First-principles data

| formula | space group | system | method | remark | result |
|---|---|---|---|---|---|
| PdCu6 | R-3m | (10-17) surface | the study of adsorption in HSE06 (starting from r2SCAN's structures) | - | HSE06-calculated hydrogen adsorption energy ΔE_H -0.32 eV; energy of adsorption of CO from the Heyd–Scuseria–Ernzerhof (HSE06) functional -1.197 eV; difference in adsorption energy (H minus CO) at the HSE06 level 0.88 eV |
| (011) NbIBr$_3$ surface | Immm | - | the study of adsorption in HSE06 (starting from r2SCAN+rVV10's structures) | - | HSE06-calculated hydrogen adsorption energy ΔE_H 0.46 eV |
| (10$\bar{1}$1) Pd$_3$S$_2$ surface | R32 | - | the study of adsorption in HSE06 (starting from r2SCAN's structures) | - | HSE06-calculated hydrogen adsorption energy ΔE_H -0.22 eV; HSE06-calculated sulfur adsorption energy ΔE_S 0.22 eV; hydrogen adsorption energy minus sulfur adsorption energy with the HSE06 hybrid functional -0.44 eV |
| (100) Ti$_2$HfN surface | Cmmm | - | the study of adsorption in HSE06 (starting from r2SCAN's structures) | - | HSE06-calculated hydrogen adsorption energy ΔE_H -1.28 eV; HSE06-calculated nitrogen adsorption energy ΔE_N -2.90 eV; hydrogen adsorption energy minus nitrogen adsorption energy with the HSE06 hybrid functional 1.623 eV |
| Sr4As2S | I-42d | (100) surface | the study of adsorption in HSE06 (starting from r2SCAN's structures) | at this coverage | HSE06-calculated hydrogen adsorption energy ΔE_H 0.61 eV |
| (0001) PdZnLa$_2$O$_6$ surface | R$\bar{3}$ | - | the study of adsorption in HSE06 (starting from r2SCAN's structures) | - | HSE06-calculated hydrogen adsorption energy ΔE_H -1.313 eV |
| Cs2AsTe3 | P21/c | (11-1) surface | the study of adsorption in HSE06 (starting from r2SCAN+rVV10's structures) | - | HSE06-calculated hydrogen adsorption energy ΔE_H 0.68 eV |
| (0001) AlRh$_2$Si$_2$ surface | P$\bar{3}$m1 | - | the study of adsorption in HSE06 (starting from r2SCAN's structures) | - | HSE06-calculated hydrogen adsorption energy ΔE_H -0.034 eV |
| (201) SnPd$_2$Lu$_2$ surface | P4/mbm | - | the study of adsorption in HSE06 (starting from r2SCAN's structures) | - | HSE06-calculated hydrogen adsorption energy ΔE_H -0.55 eV; HSE06-calculated nitrogen adsorption energy ΔE_N -0.12 eV; hydrogen adsorption energy minus nitrogen adsorption energy with the HSE06 hybrid functional -0.432 eV |
| (101) Al$_4$Mo$_2$Zr surface | I4/mmm | - | the study of adsorption in HSE06 (starting from r2SCAN's structures) | - | HSE06-calculated hydrogen adsorption energy ΔE_H -0.56 eV; HSE06-calculated sulfur adsorption energy ΔE_S -1.99 eV; hydrogen adsorption energy minus sulfur adsorption energy with the HSE06 hybrid functional 1.43 eV |
| (0001) Ir$_3$Mg$_2$Si surface | R$\bar{3}$m | - | the study of adsorption in HSE06 (starting from r2SCAN's structures) | - | HSE06-calculated hydrogen adsorption energy ΔE_H -0.67 eV; energy of adsorption of CO from the Heyd–Scuseria–Ernzerhof (HSE06) functional -2.248 eV; difference in adsorption energy (H minus CO) at the HSE06 level 1.58 eV |
| trigonal TmAgTe2 (11-20) surface | P3m1 | - | the study of adsorption in HSE06 (starting from r2SCAN+rVV10's structures) | at this coverage | HSE06-calculated hydrogen adsorption energy ΔE_H 1.45 eV |
| (110) CdCu$_2$SiS$_4$ surface | I$\bar{4}$2m | slab: large | the study of adsorption in HSE06 (starting from r2SCAN's structures) | at this coverage | HSE06-calculated hydrogen adsorption energy ΔE_H 0.66 eV |
| (001) Bi$_2$OSe$_2$ surface | P4/nmm | - | the study of adsorption in HSE06 (starting from r2SCAN+rVV10's structures) | - | HSE06-calculated hydrogen adsorption energy ΔE_H 1.25 eV |
| (102) famatinite-type In$_{0.75}$Ga$_{0.25}$As surface | I$\bar{4}$2m | - | the study of adsorption in HSE06 (starting from r2SCAN+rVV10's structures) | - | HSE06-calculated hydrogen adsorption energy ΔE_H 0.63 eV |
| (110) ZnMg$_2$O$_3$ surface | Cmc2$_1$ | - | the study of adsorption in HSE06 (starting from r2SCAN's structures) | at this coverage | HSE06-calculated hydrogen adsorption energy ΔE_H 0.787 eV |
| (100) BeTa$_2$B surface | P2$_1$/m | - | the study of adsorption in HSE06 (starting from r2SCAN's structures) | - | HSE06-calculated hydrogen adsorption energy ΔE_H -1.373 eV |
| (100) Sr$_2$Sb$_2$O$_7$ weberite surface | - | - | the study of adsorption in HSE06 (starting from r2SCAN's structures) | - | HSE06-calculated hydrogen adsorption energy ΔE_H -3.913 eV |
| (101) Ba$_6$Ga$_2$O$_{10}$ surface | I4/m | - | the study of adsorption in HSE06 (starting from r2SCAN's structures) | at this coverage | HSE06-calculated hydrogen adsorption energy ΔE_H 0.24 eV |
| (021) NiCu$_2$O$_3$ surface | Pmmn | slab: large | the study of adsorption in HSE06 (starting from r2SCAN's structures) | - | HSE06-calculated hydrogen adsorption energy ΔE_H -1.114 eV |
| (112) ordered AlAs$_{0.5}$P$_{0.5}$ surface | P$\bar{4}$m2 | - | the study of adsorption in HSE06 (starting from r2SCAN's structures) | at this coverage | HSE06-calculated hydrogen adsorption energy ΔE_H 0.72 eV |
| cubic Ti2MoIr (110) surface | Fm-3m | - | the study of adsorption in HSE06 (starting from r2SCAN's structures) | - | HSE06-calculated hydrogen adsorption energy ΔE_H -1.284 eV |
| (110) Nb$_5$Te$_4$ surface | I4/m | - | the study of adsorption in HSE06 (starting from r2SCAN's structures) | - | HSE06-calculated hydrogen adsorption energy ΔE_H 0.26 eV |
| (001) Rh$_2$CsP$_2$ surface | I4/mmm | - | the study of adsorption in HSE06 (starting from r2SCAN's structures) | - | HSE06-calculated hydrogen adsorption energy ΔE_H 0.58 eV; energy of adsorption of CO from the Heyd–Scuseria–Ernzerhof (HSE06) functional -0.225 eV; difference in adsorption energy (H minus CO) at the HSE06 level 0.80 eV |